- Ba2In intermetallic (No. 62), Ba vacancy hopping, path: the easiest that leads in all three directions: r2SCAN on a learned potential's paths migration energy for three-dimensional diffusion 0.36 eV
- MgGe2O5 (No. 2), Mg vacancy hopping, ion charge: 2, path: the easiest that leads in all three directions: r2SCAN on a learned potential's paths migration energy for three-dimensional diffusion 3.40 eV
- CaAl2O4 (monocalcium aluminate) (No. 11), O vacancy hopping, ion charge: -2, path: the easiest that leads in all three directions: r2SCAN on a learned potential's paths migration energy for three-dimensional diffusion 4.15 eV
- NiCu3 intermetallic (No. 221), interstitial Cu (Cu_{i}) diffusion, path: the easiest that leads in all three directions: r2SCAN on a learned potential's paths migration energy for three-dimensional diffusion 0.42 eV
- SrP3 (C2/m), Sr migration by the vacancy mechanism, path: the easiest that leads in all three directions: r2SCAN on a learned potential's paths migration energy for three-dimensional diffusion 1.38 eV
- orthorhombic MgSiN2 (Pna21), Mg migration by the vacancy mechanism, charge: 2, path: the easiest that leads in all three directions: r2SCAN on a learned potential's paths migration energy for three-dimensional diffusion 1.09 eV
- Ag3PS4 (silver thiophosphate) (No. 31), Ag vacancy hopping, ion charge: 1, path: the easiest that leads in all three directions: r2SCAN on a learned potential's paths migration energy for three-dimensional diffusion 0.42 eV
- M-LiTa3O8, interstitial Li (Li_{i}) diffusion, ion charge: 1, path: the easiest that leads in all three directions: r2SCAN on a learned potential's paths migration energy for three-dimensional diffusion 1.13 eV